Within r2SCAN, ZrPdAuIn (F-43m, cubic) ((111) in-plane biaxial strain of +1%) is found to have a density of states within about 0.2 eV of the Fermi level of 0.426 states/eV per atom, a mean Fermi velocity of 6.084 10⁵ m/s, an energy relative to the unstrained cell of 2.834 meV/atom and a mean in-plane stress, positive in tension of 2.392 GPa. Within rSCAN, SrMg<sub>6</sub>Al<sub>2</sub> (P4/mmm, tetragonal) ((001) in-plane biaxial strain of +0.75%) is found to have a density of states within about 0.2 eV of the Fermi level of 0.350 states/eV per atom, an energy relative to the unstrained cell of 0.521 meV/atom and a mean in-plane stress, positive in tension of 0.405 GPa. Within vdW-DF-cx, SrTiH<sub>4</sub> (R-3m, rhombohedral) is found to have a density of states within about 0.2 eV of the Fermi level of 0.359 states/eV per atom, a shear modulus (Hill average) of 36.56 GPa, a Young's modulus (Hill average) of 94.15 GPa, an elastic constant C11 of 107.0 GPa, an elastic constant C12 of 53.06 GPa and an elastic constant C13 of 44.44 GPa. Ti<sub>2</sub>Cu<sub>3</sub> (Cmcm, orthorhombic) (strained +1.5% in shear between [001] and [100]) was studied in PBEsol, where its density of states within about 0.2 eV of the Fermi level equals 0.730 states/eV per atom, its spin polarisation near the Fermi level equals -8.92 %, its largest spin moment on one atom equals 0.291 μB, its energy relative to the unstrained cell equals 0.687 meV/atom and its shear stress equals 1.083 GPa. Ti<sub>3</sub>Al<sub>4</sub> (I4/mmm, tetragonal) was studied in r2SCAN, where its density of states within about 0.2 eV of the Fermi level equals 0.699 states/eV per atom. Hf3S5Te (P3m1) (+1.5% shear strain between [11-20] and [0001]) was studied in rev-vdW-DF2, where its density of states within about 0.2 eV of the Fermi level equals 0.211 states/eV per atom, its energy relative to the unstrained cell equals 0.184 meV/atom and its shear stress equals 0.175 GPa. ordered Sr<sub>0.5</sub>Ca<sub>0.5</sub>MgZnGe<sub>2</sub> (C222, orthorhombic) was studied in r2SCAN (remark: doubtful), where its density of states within about 0.2 eV of the Fermi level equals 0.251 states/eV per atom. La3Fe2Ge2 (Immm) was studied in HSE03+SOC, where its density of states within about 0.2 eV of the Fermi level equals 0.513 states/eV per atom. Within HSE06, PdNi<sub>7</sub> (P-6m2, hexagonal) (remark: doubtful: the cell isn't fully relaxed) is found to have a density of states within about 0.2 eV of the Fermi level of 0.266 states/eV per atom, a spin polarisation near the Fermi level of -21.39 % and a largest spin moment on one atom of 1.030 μB. V<sub>2</sub>MoAl (P4<sub>2</sub>/mmc, tetragonal) (-1.5% strain applied along the [110] axis) was studied in LDA, where its density of states within about 0.2 eV of the Fermi level equals 1.409 states/eV per atom. ErFeC<sub>2</sub> (Amm2, orthorhombic) was studied in PBEsol, where its density of states within about 0.2 eV of the Fermi level equals 2.199 states/eV per atom, its mean Fermi velocity equals 0.701 10⁵ m/s, its spin polarisation near the Fermi level equals -69.51 % and its largest spin moment on one atom equals 2.601 μB. Within r2SCAN, Pt<sub>6</sub>AgAu (P4/mmm, tetragonal) is found to have a density of states within about 0.2 eV of the Fermi level of 0.880 states/eV per atom. Within PBEsol, Rh2Pd3 (R-3m) (at 8 GPa) is found to have a density of states within about 0.2 eV of the Fermi level of 1.647 states/eV per atom. cubic Pt<sub>3</sub>Al ((110) in-plane biaxial strain of +1.6%, no out-of-plane cell relaxation) was studied in MN12-SX, where its density of states within about 0.2 eV of the Fermi level equals 0.512 states/eV per atom and its mean Fermi velocity equals 5.225 10⁵ m/s. Within optPBE-vdW, Y<sub>2</sub>Fe<sub>2</sub>In (Cmmm, orthorhombic) ((010) in-plane biaxial strain of +0.8%) is found to have a density of states within about 0.2 eV of the Fermi level of 0.977 states/eV per atom, an energy relative to the unstrained cell of 1.046 meV/atom and a mean in-plane stress, positive in tension of 1.079 GPa. Within PBEsol, LaIrGa<sub>5</sub> (P4/mmm, tetragonal) (using the LaCoGa<sub>5</sub> cell parameters) is found to have a density of states within about 0.2 eV of the Fermi level of 0.291 states/eV per atom. Within r2SCAN, ordered Sn<sub>2.5</sub>Si<sub>0.5</sub>C<sub>2</sub> (Cm, monoclinic) is found to have a density of states within about 0.2 eV of the Fermi level of 0.121 states/eV per atom. Within BLYP, HfTi<sub>2</sub>C<sub>4</sub> (Immm, orthorhombic) (using the HfTi<sub>2</sub>B<sub>4</sub> cell parameters) is found to have a density of states within about 0.2 eV of the Fermi level of 0.427 states/eV per atom. TaGeAs (P4/nmm, tetragonal) was studied in r2SCAN, where its density of states within about 0.2 eV of the Fermi level equals 0.240 states/eV per atom. Zr6SiAs2 (P-62m) was studied in LDA, where its density of states within about 0.2 eV of the Fermi level equals 0.365 states/eV per atom. Sr<sub>2</sub>Ti<sub>2</sub>As<sub>2</sub>OF<sub>2</sub> (I4/mmm, tetragonal) (using the Sr<sub>2</sub>Ti<sub>2</sub>Sb<sub>2</sub>OF<sub>2</sub> cell parameters) was studied in r2SCAN, where its density of states within about 0.2 eV of the Fermi level equals 0.394 states/eV per atom. AgCu<sub>2</sub>PbSe<sub>4</sub> (I-42m, tetragonal) was studied in LDA, where its density of states within about 0.2 eV of the Fermi level equals 0.537 states/eV per atom. IrPdGe (P4/nmm, tetragonal) ((100) in-plane biaxial strain of -1%) was studied in LDA, where its density of states within about 0.2 eV of the Fermi level equals 0.683 states/eV per atom. Within SOGGA, Mn<sub>3</sub>Ni<sub>5</sub> (Cmmm, orthorhombic) (+2% strain applied along the [010] axis) is found to have a density of states within about 0.2 eV of the Fermi level of 0.816 states/eV per atom, a spin polarisation near the Fermi level of 16.52 % and a largest spin moment on one atom of 3.309 μB. Within r2SCAN, NbW<sub>2</sub>AgAl<sub>5</sub> (C2, monoclinic) ((100) in-plane biaxial strain of -1%) is found to have a density of states within about 0.2 eV of the Fermi level of 0.513 states/eV per atom, an energy relative to the unstrained cell of 1.743 meV/atom and a mean in-plane stress, positive in tension of -1.703 GPa. Mo7Co (Im-3m) was studied in HSE06, where its density of states within about 0.2 eV of the Fermi level equals 0.470 states/eV per atom, its spin polarisation near the Fermi level equals 28.35 % and its largest spin moment on one atom equals 2.040 μB. IrCo<sub>4</sub>Rh<sub>2</sub> (R3m, rhombohedral) was studied in PBEsol, where its density of states within about 0.2 eV of the Fermi level equals 1.218 states/eV per atom, its spin polarisation near the Fermi level equals -26.38 % and its largest spin moment on one atom equals 1.758 μB. Within r2SCAN, LaMnNP (P4/nmm, tetragonal) ((001) in-plane biaxial strain of -1.5%) is found to have a density of states within about 0.2 eV of the Fermi level of 0.131 states/eV per atom, a spin polarisation near the Fermi level of 25.65 %, a largest spin moment on one atom of 1.970 μB, an orbital moment of the most magnetic element of 0.011 μB, an energy relative to the unstrained cell of 7.427 meV/atom and a mean in-plane stress, positive in tension of -5.460 GPa. Mo7Ni (Im-3m) was studied in r2SCAN, where its density of states within about 0.2 eV of the Fermi level equals 0.800 states/eV per atom. PdNi<sub>2</sub>B (Cmcm, orthorhombic) ((001) in-plane biaxial strain of +0.5%) was studied in PBEsol, where its density of states within about 0.2 eV of the Fermi level equals 0.639 states/eV per atom, its energy relative to the unstrained cell equals 0.373 meV/atom and its mean in-plane stress, positive in tension equals 1.109 GPa. Within AM05, Rh<sub>4</sub>Cu<sub>2</sub>In<sub>2</sub>BC (I4/mmm, tetragonal) (strained +4.5% in shear between [110] and [001]) is found to have a density of states within about 0.2 eV of the Fermi level of 0.331 states/eV per atom. Within vdW-DF-cx, CdMoN<sub>2</sub> (P6<sub>3</sub>mc, hexagonal) (-1.5% strain applied along the [0001] axis) is found to have a density of states within about 0.2 eV of the Fermi level of 0.137 states/eV per atom.